orthorhombic SmIrIn₂ (Cmcm) | DFT-r2SCAN | formation energy: -0.68 eV/atom
CuAu-type NiPt | DFT-r2SCAN | formation energy: -0.13 eV/atom [observed: Pt0.5Ni0.5 (alloy, Fm-3m): formation enthalpy = -9.264 kJ/mol (298 K, solid solution, from solid Pt and Ni)]
monoclinic ordered K₁.₅Na₀.₅ThSe₃ (C2/m) | r2SCAN+rVV10 | formation energy: -1.79 eV/atom
MgAg4Sb (C2/m) | DFT-r2SCAN | formation energy: -0.02 eV/atom
SrIr4Sn6 (I-42m) | DFT-r2SCAN | formation energy: -0.45 eV/atom
cubic La₅Fe₃Ga₂ (I2₁3) | DFT-r2SCAN | formation energy: -0.07 eV/atom
cubic K₂DyPuO₆ (Fm3̄m) | DFT-r2SCAN | formation energy: -2.75 eV/atom
trigonal Cr₄VTe₈ (P3̄m1) | r2SCAN+rVV10 | formation energy: -0.44 eV/atom
Sr2GaMoO6 (P21/c) | r2SCAN+U | formation energy: -2.66 eV/atom
monoclinic V₂CoGe (P2₁/m) | DFT-r2SCAN | formation energy: -0.28 eV/atom
CaRhIr2B2 (Cmmm) | DFT-r2SCAN | formation energy: -0.67 eV/atom
cubic FrBH₄ (F4̄3m) | DFT-r2SCAN | formation energy: -0.43 eV/atom